Crystal  Symmetry  Case  Method  Remark  Result
LaGeI  #164  -  r2SCAN+D3(BJ)  -  DOS near E_F (about ±0.2 eV) 0.314 states/eV per atom
BiAgMg(110) surface  #216  16.4 Å thin film  r2SCAN+SOC  -  DOS near E_F (about ±0.2 eV) 0.143 states/eV per atom
CoNi4Al5  C2/m  (100) surface, 11.7 Å film  SCAN+rVV10  -  DOS near E_F (about ±0.2 eV) 0.504 states/eV per atom
CuIr₂Sc₃(100) surface  #65  6.8 Å thin film  LDA  -  DOS near E_F (about ±0.2 eV) 0.638 states/eV per atom
MnIr5  Cmmm  -  PBEsol+SOC  -  DOS near E_F (about ±0.2 eV) 0.852 states/eV per atom; highest spin moment of any atom 2.317 μ_B; largest magnitude of the atomic orbital moment μ_L 0.115 μ_B
Mg2LaY2  Cmcm  (001) surface, 5.5 Å film  PBEsol  -  DOS near E_F (about ±0.2 eV) 1.310 states/eV per atom
Mn₂Ge(101̄0) surface  #194  3.6 Å thin film  HISS  -  DOS near E_F (about ±0.2 eV) 0.287 states/eV per atom; degree of spin polarisation around E_F 39.91 %; highest spin moment of any atom 4.234 μ_B
OsScGe(101̄0) surface  #189  12.0 Å thin film  HSE06  -  DOS near E_F (about ±0.2 eV) 0.276 states/eV per atom
MoNbTaP₃(010) surface  #8  4.9 Å thin film  HSE03+SOC  -  DOS near E_F (about ±0.2 eV) 0.320 states/eV per atom
Zr6GaBi2  P-62m  -  HSE06  -  DOS near E_F (about ±0.2 eV) 0.279 states/eV per atom
Ba2Rh  P-3m1  (11-20) surface, 4.4 Å film  HSE06  -  DOS near E_F (about ±0.2 eV) 0.941 states/eV per atom
TaTi₃(100) surface  #44  8.4 Å thin film  PBEsol  -  DOS near E_F (about ±0.2 eV) 1.534 states/eV per atom
B2 CdTm(110) surface  -  5.2 Å thin film  r²SCAN  -  DOS near E_F (about ±0.2 eV) 2.944 states/eV per atom; degree of spin polarisation around E_F -72.82 %; highest spin moment of any atom 1.475 μ_B
Au2PdSn  I-4m2  (100) surface, 8.2 Å film  HSE12s  doubtful  DOS near E_F (about ±0.2 eV) 0.382 states/eV per atom
Ga₃ZnCo₄(112̄0) surface  #166  10.0 Å thin film  PBEsol  -  DOS near E_F (about ±0.2 eV) 0.828 states/eV per atom
Al₅CuNi₄(101) surface  #123  8.5 Å thin film  PBEsol  -  DOS near E_F (about ±0.2 eV) 0.476 states/eV per atom
BaPt2Zn2  I4/mmm  (100) surface, 4.3 Å film  PBEsol  -  DOS near E_F (about ±0.2 eV) 0.415 states/eV per atom
BaPt2As2  I4/mmm  -  LDA  -  DOS near E_F (about ±0.2 eV) 0.527 states/eV per atom
GaNiTa(101̄0) surface  #189  5.4 Å thin film  HISS  -  DOS near E_F (about ±0.2 eV) 0.677 states/eV per atom
Zr2Co2Sn  P4/mbm  (101) surface, 11.9 Å film  SOGGA  -  DOS near E_F (about ±0.2 eV) 0.890 states/eV per atom
CuTi₅(100) surface  #65  6.0 Å thin film  HSE12  -  DOS near E_F (about ±0.2 eV) 0.476 states/eV per atom
AlLa₂Si(010) surface  #38  4.5 Å thin film  LDA  doubtful  DOS near E_F (about ±0.2 eV) 1.229 states/eV per atom
CuAu₃  #194  -  WC  -  DOS near E_F (about ±0.2 eV) 0.317 states/eV per atom
Ti3MoC3  Cmcm  (001) surface, 8.6 Å film  r2SCAN+SOC  -  DOS near E_F (about ±0.2 eV) 0.242 states/eV per atom